DFT results

crystal, space group, case, method, remark, highest Γ-point phonon frequency [cm⁻¹]
CuPb2As3, Cc, +1.5% biaxial strain in the (010) plane, PBEsol, without LO-TO splitting, 239
niobium diphosphide (NbP2), #12, -, PET-OMAD-S (machine-learned potential), without LO-TO splitting, 397
NiPt3Si8, #221, -, r²SCAN, without LO-TO splitting, 416
La3SnO, #221, ε_biax = +1.6% in the (001) plane, SevenNet-0 (machine-learned potential), without LO-TO splitting, 181